Simulation summary

compound & symmetry & theory & enthalpy of mixing ΔH_mix from the R-3 end members Lu3InO6 and Lu3InS6 [meV per atom] \\
\hline
triclinic Lu6In2S11O & P1 & MACE-MPA-0 (machine-learned potential) & 36.97 \\